Calculated properties

monoclinic ZrO2, lead incorporated on the zirconium sublattice, charge +1, spin 1/2, about C1 symmetry, nucleus: Zr with 7 O at 2.06 to 2.28 Å, 2.13 Å from the atom with the most spin by hybrid DFT (HSE06) -> quadrupole interaction constant eQV_zz/h for zirconium-91 -22.1 MHz, nuclear quadrupole coupling asymmetry η 0.49, spin density integrated over the atom's Voronoi cell -0.007 electrons, Ns↑ − Ns↓ in the atom's PAW sphere -0.001 electrons, d-orbital spin population in the atom's PAW sphere -0.006 electrons